Computed values

[LDA on r2SCAN+rVV10 geometries] substrate-free ZrO2 film 6 cation layers thick, cut parallel to the (-111) plane of the monoclinic P21/c crystal, 2×1 cell, bare, doped with 2 Y for Zr and 1 O vacancy per 89 Å² cell, dopants in the second cation layer (remark: not checked against measurements; includes a move of the O vacancy to the surface): solution energy relative to bixbyite Y2O3 and monoclinic ZrO2 = 0.320 eV per Y, ΔE_vac(doped) − ΔE_vac(undoped) with ΔE_vac taken as dopant-side face minus far face = -0.29 eV
[PBEsol on r2SCAN+rVV10 geometries] free-standing (100) slab of polar orthorhombic (Pca21) Hf0.5Zr0.5O2 with 6 cation layers, polar axis c, Hf and Zr in alternate planes, 1×2 cell, bare, doped with 1 Y for Hf and 1 interstitial H per 51 Å² cell, dopants in the second cation layer at the face with the lower vacuum level before doping (remark: not checked against measurements; includes a move of the H to the surface): solution energy, taking up bixbyite Y2O3 and H2O and giving off monoclinic HfO2 = -0.852 eV per Y, vacuum-level offset relative to its undoped value (high-E_vac face minus low-E_vac face, labelled prior to doping) = 1.42 eV
[one-shot HSE06 on r2SCAN+rVV10 orbitals and geometries] free-standing (001) slab of polar orthorhombic (Pca21) HfO2 with 6 cation layers, polar axis c, 1×2 cell, with 2 × (OH⁻ added on the positive face and H⁺ added on the negative face), doped with 1 Y for Hf and 1 interstitial H per 52 Å² cell, dopants in the middle layers (remark: not checked against measurements; includes a rearrangement of a face): solution energy, taking up bixbyite Y2O3 and H2O and giving off monoclinic HfO2 = -0.045 eV per Y